Calculated properties

Within HSE06, a (101)-oriented surface of FeBi2 (I4/mcm, no. 140) (6.5 Å thick) (remark: doubtful: it includes the strain energy of another functional's geometry) is found to have a surface energy of 0.33 J/m². A (110)-oriented surface of cubic Cs2NaAlF6 (Fm-3m, no. 225) (12.1 Å thick) was studied in BEEF-vdW (remark: doubtful: it includes the strain energy of another functional's geometry), where its surface energy equals 0.41 J/m². A (101)-oriented surface of Ba4SnP (P4/mmm, no. 123) (4.6 Å thick) was studied in MACE-MPA-0 (machine-learned potential), where its surface energy equals 0.22 J/m². A (110)-oriented surface of TiMnCoGe (F-43m, no. 216) (4.1 Å thick) was studied in SevenNet-0 (machine-learned potential), where its surface energy equals 1.45 J/m². Within PET-OMat-S (machine-learned potential), the (110) surface of MgNbPt2 (P4/mmm) (8.1 Å film) is found to have a surface energy of 1.81 J/m². The (110) surface of TiTaFeCo (F-43m) (4.2 Å film) was studied in r2SCAN+rVV10 (remark: doubtful), where its surface energy equals 2.71 J/m². A (100)-oriented surface of LaNi2SbN (Cmcm, no. 63) (3.8 Å thick) was studied in r²SCAN, where its surface energy equals 1.07 J/m². The (11-20) surface of Rh3Cu (P-6m2) (5.3 Å film) was studied in PET-MAD-S 1.6 (machine-learned potential), where its surface energy equals 2.50 J/m².